First-principles data

With PET-MAD-S 1.6 (machine-learned potential), we obtain for rhombohedral Al7P2As3Sb2 (space group R3m) an energy of formation of -0.50 eV per atom.

With r²SCAN, we obtain for monoclinic Sn2Ge3S2Te3 (space group Cm) an energy of formation of -0.17 eV per atom.

Calculations on ScInAl2N4 (space group I-4) with MS1 yield an energy of formation of -1.10 eV per atom.

Calculations on tetragonal La2PdCu (space group P4/mmm) with r²SCAN yield an energy of formation of -0.44 eV per atom.

With GGA-PBEsol, we obtain for Sc4HfTiCo6 (space group I4/mmm) an energy of formation of -0.38 eV per atom.

With GGA-PBEsol, we obtain for SrAu2As2 (space group I4/mmm) an energy of formation of -0.48 eV per atom.

Calculations on rhombohedral SrCaBiI (space group R3m) with HSE yield an energy of formation of -1.36 eV per atom.

Calculations on orthorhombic CsRbPb2I6 (space group Pmn2_1) with AM05 (remark: doubtful: it includes the strain energy of another functional's geometry) yield an energy of formation of -1.08 eV per atom.

With optB88-vdW, we obtain for GeHf2Te3 (space group P-3m1) an energy of formation of -0.25 eV per atom.

Calculations on monoclinic CsK3Au2Sb2 (space group Pm) with MACE-MPA-0 (machine-learned potential) yield an energy of formation of -0.51 eV per atom.

Calculations on rhombohedral CdZn4Se3Te2 (space group R3m) with PBEsol+D3 (remark: doubtful: it includes the strain energy of another functional's geometry) yield an energy of formation of -0.37 eV per atom.

Calculations on tetragonal BaZrN2 (space group I-42d) with MACE-MPA-0+D3(BJ) (machine-learned potential) yield an energy of formation of -1.29 eV per atom.